DFT results

1. chd adsorbed on Mo(110) precovered with 1.1 PhMe per nm², 1.75 nm² cell, chd: 1,3-cyclohexadiene: optB88-vdW//rev-vdW-DF2 (remark: the same calculation in rev-vdW-DF2 missed its lab check on clean surfaces) adsorption energy ΔE<sub>ads</sub> (exothermic negative) -2.36 eV
2. ruthenocene on a pristine InAs(110) surface, coverage 0.64 per nm², intact: RPBE-D3//r²SCAN+rVV10 (remark: the same calculation in r2SCAN+rVV10 missed its lab check) adsorbate binding energy E<sub>b</sub> (more negative = stronger binding) -0.60 eV